Simulation summary

Compound  Symmetry  System  Method  Remark  Result  measured
Sn2Al3ZnCa3  #189  (10-10) face, 12.6 Å thick layer  HSE06  -  work function φ 3.09 eV  -
Mg3SSe2  #71  (100) face, 9.5 Å thick layer  PET-OMAD-S (machine-learned potential)  -  γ_surf 0.88 J/m^2  -
VTi3Si2Ge2  #47  neutral v_{Ge}, 32-atom simulation cell, with respect to the elemental phases  HSE06  doubtful: it includes the strain energy of another functional's geometry  defect formation energy 2.29 eV  -
W2Nb5Ta  #139  (100) face, 9.1 Å thick layer  r²SCAN  -  γ_surf 2.52 J/m^2  -
Al5ZnSc6  #65  (010) face, 7.1 Å thick layer  LDA  doubtful: it includes the strain energy of another functional's geometry  γ_surf 1.60 J/m^2  -
BiAsSe  #62  (110) face, 3.5 Å thick layer  SevenNet-0 (machine-learned potential)  -  γ_surf 0.19 J/m^2  -
Sr2Hf3O8  C2/m  S substituting for O (site 2 of 3), 1 in 16  DD-RSH-CAM  -  theoretical largest energy gap near the Fermi level 6.459 eV; theoretical energy separation between the highest filled and lowest empty states 6.459 eV  -
Fe8Co6MnNi  Fmmm  -  MEAM (force field)  -  B_0 203 GPa  -
Cu2NiCo  #187  (11-20) face, 6.2 Å thick layer  MACE-MPA-0 (machine-learned potential)  -  γ_surf 1.95 J/m^2  -
InGa5As4Sb2  Pmm2  Ge substituting for Ga (site 3 of 5), 1 in 10  HSE06  -  ΔE_sub 1.43 eV  -
Ta2AgAl3  P63/mmc  (10-10) surface, 13.4 Å film  SevenNet-0 (machine-learned potential)  -  γ_surf 1.55 J/m^2  -
Al2Mo3C  #213  Nb_{Mo}, substitution level 1/12  PBEsol  -  ΔE_sub -0.68 eV  -
LaYO3  P6/mmm  (10-11) surface, 16.2 Å film  SevenNet-0 (machine-learned potential)  -  γ_surf 0.57 J/m^2  -
α-tellurium(IV) oxide  -  -  DSH  -  theoretical largest energy gap near the Fermi level 4.860 eV; theoretical energy separation between the highest filled and lowest empty states 4.860 eV  optical gap 3.75 eV (α)
Au3LaSr  #63  (110) face, 7.9 Å thick layer  r²SCAN  -  work function φ 2.82 eV  -
IrFeYSi2  #119  (100) face, 4.0 Å thick layer  r²SCAN  -  theoretical E_gap 0.00 eV  -
ZnMoNbTi  #99  (110) face, 6.9 Å thick layer  BEEF-vdW  -  work function φ 4.66 eV  -
NiRhBa2  #160  (11-20) face, 8.5 Å thick layer  PBEsol  -  work function φ 2.54 eV  -
CuNiZrSi2  #119  (100) face, 7.4 Å thick layer  SCAN+rVV10  -  near-Fermi-level density of states (DOS, window half-width ≈ 0.2 eV) 0.582 states/eV per atom  -
ZrNbCu2Si4  P4mm  neutral Cu vacancy, 32-atom cell  r²SCAN  -  average displacement of first-nearest-neighbor atoms away from the defect site -0.054 Å; largest atomic shift in the host crystal 0.137 Å  -
Cu3Ag7  #99  (110) face, 4.0 Å thick layer  LDA  -  theoretical E_gap 0.00 eV  -
D019 SnFe3  #194  Cr_{Fe}, substitution level 1/18  r²SCAN  -  near-Fermi-level density of states (DOS, window half-width ≈ 0.4 eV) 0.595 states/eV per atom; DOS spin polarization near E_F -24.66 %; total spin magnetic moment of the cell 46.95 μB; largest atomic spin magnetic moment 2.785 μB  -
Ba3AsPS8  P3m1  -  rSCAN  -  conduction-band effective mass 0.43 m_e  -
Pt2SSe2Te  #8  N_{S} (site 1 of 2), substitution level 1/6  HISS  -  near-Fermi-level density of states (DOS, window half-width ≈ 0.4 eV) 0.102 states/eV per atom  -